First-principles data

Crystal, Space group, Method, Remark, Result
Ca4AsPO, No. 107, PBEsol, -, low-frequency dielectric constant 26
SrLaZnIn, F-43m, PBEsol, -, elastic stiffness constant C44 30.02 GPa; isotropically averaged Drude plasma energy 2.498 eV; directionally averaged resistivity–mean free path product 31.21 10⁻¹⁶ Ω m²; Poisson's ratio from the Hill-averaged bulk and shear moduli 0.266; longitudinal wave velocity of the polycrystalline aggregate 3.521 km/s; S-wave velocity of the polycrystalline material 1.989 km/s
RbAgPtF6, No. 149, LDA, doubtful, conduction-band effective mass 4.75 m_e
CsGeO6I, No. 149, PBE0+SOC, -, volume per atom 17 A^3/atom